First-principles data

1. clean α-Al2O3(0001) slab, intact adsorbed NH, at a coverage of 0.73/nm²: r2SCAN on r2SCAN+rVV10 geometries shift of the vacuum level by the adsorbate (relative to the adsorbate-free surface) 0.08 eV
2. bare Si(111), with adatoms and rest atoms (2×2), reacted HF (split into F (on Si) and H (on Si)), coverage 0.65 per nm²: r2SCAN on r2SCAN+rVV10 geometries (remark: the real surface's full reconstruction is left out; other products may be lower) shift of the vacuum level by the adsorbate (relative to the adsorbate-free surface) 0.08 eV
3. amine-functionalized monoclinic HfO2(001) bearing 3.8 bridging NH2 and 3.8 bridging OH groups per square nanometer, reacted HCOOH (split into CHO2 (on Hf) and H (on N)), at a coverage of 0.95/nm²: r2SCAN on r2SCAN+rVV10 geometries (remark: the surface is metastable, as it has a lower form; other products may be lower) shift of the vacuum level by the adsorbate (relative to the adsorbate-free surface) -0.49 eV